DFT results

iridium diffusion along the coincidence-site-lattice interface between rhodium (111) and titanium-terminated TiN(111) (16:13 lattice match, 13.9° rotation, strains of -0.4% and -0.4% in TiN) was studied in r²SCAN (remark: this method missed its lab check; an idealized interface; metastable, as the host can rebuild around the defect), where its migration barrier of the pair of substitutional Ir and a vacancy on Rh sites (along [-101]) equals 2.00 eV and its migration barrier of the pair of substitutional Ir and a vacancy on Rh sites (along [1-21]) equals 2.00 eV.